A vacancy on the O sublattice next to S replacing O in beta-Ga2O3 (C2/m, monoclinic) (charge +1, spin 1/2, on the O site with 3 Ga at a mean 1.91 Å and the O site with 3 Ga at a mean 1.91 Å, about C1 symmetry) was studied in DD-PBE0 on HSE06 geometries (remark: this charge is never the stable one), where its total spin-up minus spin-down population of the Ga atoms equals 0.61 electrons, its total spin-up minus spin-down population of the O atoms equals 0.32 electrons and its total spin-up minus spin-down population of the S atoms equals 0.07 electrons.